DFT results

Sr3Au2In9 [Immm, No. 71] was studied in r²SCAN, where its field gradient Vzz (Au) equals -5.03 ×10²¹ V/m², its field gradient's asymmetry (Au) equals 0.26, its quadrupole coupling size (Au) equals 66.5 MHz and its highest NQR line (Au) equals 33.6 MHz. Within r²SCAN+SOC, orthorhombic MnAl6 is found to have a magnetic anisotropy constant of 0.0075 MJ/m³ and a magnetic anisotropy energy of 0.0050 meV per magnetic atom.